Computed values

Task: estimate the transition-state theory on r2SCAN+rVV10 result for a single Ge adatom on Ge(100)-(2×1), with one H on each dimer atom (remark: this method missed its lab check on barriers; the prefactor is assumed, and may be tenfold off).
Answer: per-path rate constant for hopping in the lowest-barrier direction at 25 °C 1.5e-06 s⁻¹, per-path rate constant for hopping in the lowest-barrier direction at 100 °C 0.010 s⁻¹, per-path rate constant for hopping in the lowest-barrier direction at 250 °C 260 s⁻¹ and per-path rate constant for hopping in the lowest-barrier direction at 400 °C 79000 s⁻¹

Task: estimate the hybrid DFT (HSE06) result for C on O's site next to C on O's site in alpha-quartz SiO2 in P3221 (in its lowest form at each charge) (remark: depends on the cell's size; not checked against measurements).
Answer: ΔE^f (q = 0, hydrostatic, ΔV/V<sub>0</sub> = -1.5%) -60 meV, ΔE^f (q = 0, hydrostatic, ΔV/V<sub>0</sub> = +1.5%) 75 meV, change in defect formation energy at -2% biaxial strain in the (001) plane for charge state 0 -180 meV, change in defect formation energy at +2% biaxial strain in the (001) plane for charge state 0 281 meV, strain-induced shift in formation energy for the lowest-energy defect orientation, uniaxial stress along [100], -1% strain, q = 0 -99 meV and strain-induced shift in formation energy for the lowest-energy defect orientation, uniaxial stress along [100], +1% strain, q = 0 -16 meV

Q: What does hybrid DFT (HSE06) give for Ca on Ga's site next to In on Ga's site in wurtzite GaN in P63mc (charge +1, spin 1, about Cs symmetry, nucleus: Ga with 4 N at 1.92 to 1.96 Å, 1.96 Å from the atom with the most spin, mean of 2 alike)?
A: The C<sub>Q</sub>(⁶⁹Ga) is 21.4 MHz, the EFG asymmetry (V<sub>xx</sub> − V<sub>yy</sub>)/V<sub>zz</sub> is 0.40, the net spin within the atom's Voronoi cell is -0.008 electrons, the N<sub>s</sub>↑ − N<sub>s</sub>↓ in the atom's PAW sphere is -0.006 electrons, the spin-up minus spin-down p occupation in the atom's PAW sphere is -0.011 electrons and the d-projected spin magnetization within the atom's PAW sphere is 0.008 electrons.

Q: What does ωB97X-D3(BJ) give for the TS of the protolysis Si(CH<sub>3</sub>)<sub>4</sub>(g) + HBr(g) → SiBr(CH<sub>3</sub>)<sub>3</sub>(g) + CH<sub>4</sub>(g) (on the singlet potential energy surface)?
A: The breaking Si–C bond length is 2.22 angstrom, the Mayer bond order of the breaking Si–C bond is 0.51, the breaking H–Br bond length is 2.03 angstrom, the Mayer bond order of the breaking H–Br bond is 0.31, the r_Si–Br (forming bond) is 3.04 angstrom and the Mayer's bond order for the nascent silicon-bromine bond is 0.25.

Task: estimate the DFT (r2SCAN) result for antipolar orthorhombic Pbca HfO<sub>2</sub> with cation fractions of 6.25% yttrium and 6.25% niobium (lattice-matched to the polar phase's (001) plane under +2% biaxial strain, own minimum-energy orientation, cation disorder from a single Hf<sub>28</sub>Y<sub>2</sub>Nb<sub>2</sub>O<sub>64</sub> SQS) (remark: not checked against measurements).
Answer: shortest pseudocubic lattice parameter 4.941 angstrom, intermediate axis length of the pseudocubic unit cell 5.143 angstrom and maximum pseudocubic lattice parameter 5.363 angstrom

Q: What does rev-vdW-DF2//r2SCAN+rVV10 give for the reaction GeCl4(g) + H* → GeCl3* + HCl(g) (exchange with a surface group; the two bonds swap partners) at a surface Sn atom next to Ge on Ge(001)-2x1:H (periodic surface cell, 2.56 nm²) (remark: not checked against measurements)?
A: The overall reaction energy, from separated reactants to separated products is -0.64 eV.

Task: estimate the DFT-LDA result for polar orthorhombic (Pca21) Hf0.25Zr0.75O2 with Gd on 6.25% of the cation sites and compensating vacancies on 1.56% of the O sites (stress-free, one quasi-random Zr23Hf7Gd2O63 cell, single domain, axis 1 the long one and 3 along the polarization as counted from fluorite) (remark: not checked against measurements).
Answer: piezoelectric tensor component e<sub>33</sub> -1.67 C/m2, piezoelectric tensor component e<sub>31</sub> -0.92 C/m2, piezoelectric tensor component e<sub>32</sub> -1.61 C/m2, piezoelectric tensor component e<sub>15</sub> -0.11 C/m2 and piezoelectric tensor component e<sub>24</sub> 0.73 C/m2

Q: What does r2SCAN ΔSCF on r2SCAN+rVV10 geometries give for a surface Cu atom (bonded to 8 Cu, and to Al of the adsorbate; level with the adsorbate-free surface's top heavy atom; one of 3 alike) beside the adsorbed product of the step AlMe* → Al* + Me* (earlier: AlMe3 monomer dissociates at its bond to Me, then the fragment gives Me to the face) on clean (111) surface of copper (surface concentration Γ = 1.14 nm⁻²) (remark: its lab check passed, but had no case like this; the product may have lower forms)?
A: The Cu 2p3/2 BE (vs. E<sub>F</sub>, one-point calibration to experiment) is 932.70 eV, the Cu 2p3/2 CLS relative to the substrate component is -0.11 eV, the initial-state component of the Cu 2p3/2 binding energy shift with respect to the substrate line is -0.19 eV and the final-state (screening) contribution to the Cu 2p3/2 binding energy shift from the substrate line is 0.08 eV.

Q: What does HSE06 ΔSCF give for an O atom (bonded to 3 Al at 1.78 to 2.06 Å; 2.2 Å from the defect's centre; 5.4 Å into the amorphous Al2O3 from the other interface) at interstitial H (charge +1; 4.2 Å into the amorphous Al2O3 from the interface) in a stack of amorphous Al<sub>2</sub>O<sub>3</sub> layer on a bixbyite-structured In<sub>2</sub>O<sub>3</sub>(001) substrate (remark: atoms' shifts narrowly missed their lab check; one small model of the interface; includes a wider rearrangement of the stack)?
A: The O 1s binding energy shift with respect to the same atom without the defect is 0.78 eV.

Q: What does HSE06 on r2SCAN geometries give for an O atom (bonded to 2 In, 1 Ga and 1 Zn; 3.37 Å from the defect) at interstitial H (charge +1; as a hydroxyl; nearest metals Ga at 2.3 Å, In at 2.5 Å, Zn at 2.5 Å, In at 2.8 Å and In at 3.4 Å) in InGaZnO<sub>4</sub> (amorphous) (remark: such values missed their lab check; a learned potential made the glass; includes a lasting rearrangement of the glass; the sign means little, as η is near 1)?
A: The ¹⁷O quadrupole coupling C_Q (eQV_zz/h) is -2.45 MHz.

Task: estimate the DFT (r2SCAN) result for Y dissolved in cubic Nb in Im-3m (remark: this method missed its lab check on differences between solutes).
Answer: equilibrium E<sub>a</sub> for diffusion via vacancies, from the ground-state site 2.74 eV

Q: What does HSE06-D3(BJ)//r2SCAN+rVV10 with a ωB97M-V cluster correction give for the reaction InCl3(g) → InCl2* + Cl* (dissociative adsorption) at the two atoms of one dimer (bare Si and bare Si) on otherwise Cl-terminated Si(001)-(2×1) (periodic surface cell, 2.36 nm²) (remark: not checked against measurements)?
A: The reaction energy ΔE, separated reactants → product is -3.00 eV.

Task: estimate the r2SCAN+rVV10 result for (Ca, Zr)-codoped w-AlN with Ca on 8.33% and Zr on 8.33% of cation sites (ε = 0% (biaxial), (0001) film, Al<sub>40</sub>Ca<sub>4</sub>Zr<sub>4</sub>N<sub>48</sub> SQS supercell, collective wurtzite-to-wurtzite inversion via the layered-hexagonal geometry).
Answer: volume per cation at the transition state 20.30 Å3, ratio of lattice constants c/a at the transition state 1.422 and calculated bandgap energy (at the transition state) 1.92 eV

Q: What does HISS give for O vacancy with added H near the amorphous La<sub>2</sub>O<sub>3</sub>/amorphous SiO<sub>2</sub> interface (1.6 angstroms inside the SiO<sub>2</sub> (amorphous) from interface 1) (remark: one site in one model; a metastable level in HSE06; the same calculation in HSE06 missed its lab check)?
A: The 0/-1 trap level above the valence band edge of amorphous La<sub>2</sub>O<sub>3</sub> is 3.35 eV.

Q: What does r2SCAN-D4//ωB97X-D3(BJ) give for the gas-phase ion-pair formation e⁻ + Se(tBu)2 → Se(tBu)⁻ + tBu⁺ + e⁻ (remark: not checked against measurements)?
A: The reaction threshold energy from thermochemistry at 0 K is 7.02 eV.

Q: What does rev-vdW-DF2 give for the band of the N-C stretch of CH2 bonded to C and N (mixed with the N-C stretch of CH3 bonded to N; 2 modes per cell) at the reacting site after the step N-H* + Hf(NEtMe)4 → N-Hf(NEtMe)3* + HNEtMe on AlN(10-10), with one NH2 on each top Al and one H on each top N (0.9 nm² cell) (remark: not checked against measurements; the product may have lower forms)?
A: The IR band intensity per simulation cell (electric field along the surface normal) is 17 km/mol.

Q: What does PBEsol on rescaled r2SCAN geometries give for the Ge–C complex, with Ge substituting for Si and C sitting off-center in the Ni vacancy, in orthorhombic NiSi in Pnma (MnP-type structure, 96-site supercell, pair separation 4.18 Å, lattice-site separation 3.48 Å, no shared host neighbors, C coordinated by 4 Si and 1 Ni) (remark: not checked against measurements; may include binding to the vacancy beside C)?
A: The binding energy (positive for attraction) is -0.015 eV.

Q: What does hybrid DFT (HSE06) give for Al on Si's site next to Be on Si's site in 4H-SiC in P63mc (in its lowest form at each charge) (remark: the spin is unsure; not checked against measurements)?
A: The ΔE^f (q = 0, hydrostatic, ΔV/V<sub>0</sub> = -1.5%) is 64 meV, the ΔE^f (q = 0, hydrostatic, ΔV/V<sub>0</sub> = +1.5%) is -72 meV, the change in defect formation energy at -2% biaxial strain in the (001) plane for charge state 0 is 4 meV, the change in defect formation energy at +2% biaxial strain in the (001) plane for charge state 0 is -223 meV, the strain-induced shift in formation energy for the lowest-energy defect orientation, uniaxial stress along [100], -1% strain, q = 0 is -17 meV and the strain-induced shift in formation energy for the lowest-energy defect orientation, uniaxial stress along [100], +1% strain, q = 0 is -63 meV.

Q: What does HSE06-D3//r2SCAN+rVV10 give for SiH(NMe2)3 adsorbed on a free monolayer of WS2 (adsorbed without dissociation, 0.72/nm²) (remark: not checked against measurements)?
A: The adsorbate binding energy E<sub>b</sub> (more negative = stronger binding) is -0.92 eV.

Q: What does r2SCAN+rVV10 give for the ligand transfer F* + PCl3 → Cl* + PFCl2, which hands Cl to a top Li atom (originally bonded to 5 F) on LiF(100) (1.18 nm² cell) (remark: this method missed its lab check on barriers; the products lie above the transition state; the saddle covers only part of the step)?
A: The E<sub>a</sub> from the adsorbed state is 1.55 eV and the energy of the TS referenced to the separated reactants is 1.11 eV.

Task: estimate the r2SCAN+rVV10 result for a bilayer of GaSe-type GaInS2 (S-Ga-In-S from the bottom) on SnSe2 sliding from AbC AbbA to AbC BccB stacking (stacking sequence read from the bottom up, capital letters denote anions, lattice-matched by strain) (remark: not checked against measurements).
Answer: interlayer binding energy (in AbC AbbA stacking) 15.41 meV/Å², ΔE<sub>s</sub> per unit cell, starting from AbC AbbA stacking 16.54 meV per unit cell, activation energy for interlayer sliding per unit area from AbC AbbA stacking 1.352 meV/Å² and interlayer sliding barrier for sliding away from AbC BccB stacking 14.92 meV per unit cell

Q: What does hybrid DFT (HSE06) give for interstitial Si (Si<sub>i</sub>) diffusion in c-BAs (path: the lowest for long-range travel, charge 0) (remark: a rival form or path lies close; not checked against measurements)?
A: The ΔV<sub>m</sub> (> 0 if the migration barrier rises under compression) is -1.9 Å3, the dE_m/dε for in-plane biaxial strain, (001) plane (ε > 0 in tension, min. over orientations) is -25 meV/%, the strain derivative of the migration barrier for biaxial strain in the (001) plane (tensile positive), maximum over orientations is 130 meV/%, the lower limit over orientations of the slope of hopping barrier versus tensile strain, uniaxial loading along [110] is -115 meV/% and the max. dE_m/dε over orientations (uniaxial stress ∥ [110], tensile ε > 0) is 92 meV/%.

Task: estimate the DFT (r2SCAN) result for an O atom (bonded to 1 In, 1 Ga and 1 Zn; 3.56 Å from the defect) at an O vacancy (charge +2; the missing O was bonded to 2 In and 1 Ga; nearest metals In at 1.4 Å, In at 2.5 Å, Zn at 2.9 Å, Ga at 3.0 Å and Zn at 3.3 Å) in amorphous oxide with a metal composition of In:Ga:Zn = 5:1:3 (remark: such values missed their lab check; a learned potential made the glass; includes a lasting rearrangement of the glass).
Answer: ¹⁷O quadrupole coupling C_Q (eQV_zz/h) 5.05 MHz and electric-field-gradient (EFG) asymmetry η 0.23

Task: estimate the ωB97M-V/SMD//B3LYP-D4 result for the aqueous cleavage of the Sc-N bond of ScF2(H2O)-NHSc(OH)2(H2O) (a cluster model of ScN) by HF (3 further explicit waters, etchant at 1 mol/L, a path on which the metal first binds the new group) (remark: this method missed its lab check; includes the metal's uptake of water; the metal may hold too few waters; forms with a further bridge, which can be much lower, were left out).
Answer: electronic energy of the reactant complex relative to the isolated reactants -183.0 kJ mol⁻¹, ΔE‡_el (separated reactants → TS1, Sc-F bond formation) -161.9 kJ mol⁻¹, ΔE<sub>elec</sub> (separated reactants → INT, bond intact, new metal-bound group other than H2O) -201.0 kJ mol⁻¹, electronic energy of TS2 (Sc-N bond cleavage and H transfer) relative to the separated reactants -150.0 kJ mol⁻¹ and electronic energy change from the isolated reactants to the product complex -256.7 kJ mol⁻¹

Q: What does DFT (r2SCAN) give for an In atom (bonded to 6 O; 3.35 Å from the defect) at interstitial H (charge -1; as H on metal; nearest metals Ga at 1.7 Å, Ga at 1.9 Å, In at 3.3 Å, Ga at 3.4 Å and Ga at 3.4 Å) in amorphous ternary oxide containing indium and gallium in a mole ratio of 1 to 2 (remark: not checked against measurements; a learned potential made the glass; usually not the lowest form at this charge; without the cell's charged background, about 0.2 eV higher per unit of positive charge; with the core hole its sign may differ)?
A: The initial-state In 1s core-level shift (CLS) from the mean In binding energy in the defect-free film is 0.27 eV and the initial-state In 1s core-level shift (CLS) from the same atom's binding energy in the pristine structure is -0.30 eV.

Task: estimate the ωB97M-V/SMD//B3LYP-D4 result for the aqueous oxidation of the Ge-Si bond of Ge(SiH3)3-SiH3 (a cluster model of SiGe) by H2O2 with F⁻ (3 further explicit waters, etchant at 1 mol/L, its parts already together, a third alternative to the lowest path found, multistep oxidation) (remark: this method missed its lab check; ωB97M-V's barriers for Ge and SiGe are far above those from measured etch rates).
Answer: activation free energy at 25 °C (largest rise from the reactants or any earlier minimum) 92.3 kJ mol⁻¹

Task: estimate the rev-vdW-DF2 result for monolayer boron phosphide on a polar monolayer of α-In2Se3-type Ga2S3 (2×2 on √3×√3 cells, rotated by 30°, the polar layer strained to fit, the polar layer's dipole towards boron phosphide, which lies on its fourfold side) (remark: not checked against measurements).
Answer: distance from the top atomic plane of the lower layer to the bottom atomic plane of the upper layer 3.570 angstrom and step in the planar-averaged electrostatic potential, upper vacuum minus lower 1.401 V

Task: estimate the HSE06 on r2SCAN geometries result for an O atom (bonded to 1 In and 3 Ga; 3.26 Å from the defect) at an O vacancy holding two H (charge +2; as one H on metal and a hydroxyl; the missing O was bonded to 2 Ga and 1 Zn; nearest metals Ga at 1.7 Å, Zn at 2.1 Å, Ga at 2.9 Å, Ga at 3.1 Å and Zn at 3.3 Å) in amorphous oxide with a metal composition of In:Ga:Zn = 1:2:1 (remark: such values missed their lab check; a learned potential made the glass; includes a lasting rearrangement of the glass).
Answer: ¹⁷O quadrupole coupling C_Q (eQV_zz/h) 3.71 MHz

Task: estimate the r2SCAN + transition-state theory with a kT/h prefactor result for a regular Si-O bond near the interface of SiO<sub>2</sub> on Si<sub>0.75</sub>Ge<sub>0.25</sub>(001) strained to Si (0.8 Å into the amorphous SiO2 from interface 1, total charge 0, reaction: Si-O + NH3 → Si-NH2 + H-O) (remark: one path at one site in one model; may include a change elsewhere in the stack; not checked against measurements).
Answer: base-10 logarithm of the zero-point-corrected forward rate in s⁻¹ at 125 °C -14.7, base-10 logarithm of the zero-point-corrected forward rate in s⁻¹ at 400 °C -3.2, log10 of the ZPE-corrected reverse rate constant in s⁻¹ at 125 °C 9.3 and log10 of the ZPE-corrected reverse rate constant in s⁻¹ at 400 °C 11.0

Q: What does rev-vdW-DF2 give for Ir(CH<sub>2</sub>CHCHCH<sub>2</sub>)* + O* → Ir(CH<sub>2</sub>CHCHCH)* + OH* on Ir(100) (remark: this method puts whole depositions too far uphill)?
A: The ΔE of reaction with adsorbates at infinite separation is -0.13 eV.

Q: What does harmonic transition-state theory on r2SCAN+rVV10//rev-vdW-DF2 give for the reaction NiCp(NO)* → Ni(cyclo[CCHCHCHCH])(NO)* + H* on Al/Ni-terminated NiAl(110) precovered with 4.3 C2H5 per nm² (cell cross-section 0.94 nm^2) (remark: the same calculation in rev-vdW-DF2 missed its lab check on clean surfaces' barriers; the layer rearranges into a higher form than its reference, and a lower one may exist; the barrier may be too high, as the path starts above the reactants' lowest state; may be too fast, as any rise to the separated fragments isn't counted)?
A: The decadic logarithm of the forward rate coefficient in s⁻¹ at 200 °C is -4.7, the decadic logarithm of the forward rate coefficient in s⁻¹ at 300 °C is -1.6 and the decadic logarithm of the forward rate coefficient in s⁻¹ at 400 °C is 0.6.

Q: What does r2SCAN+rVV10 give for the reaction LaBr* + 2 Cl* → La vacancy + LaCl2Br(g) at a top La atom (originally bonded to 8 Cl) on LaCl3(10-10) (1.96 nm² cell) (remark: not checked against measurements)?
A: The E<sub>des</sub>(etch product) is 4.96 eV.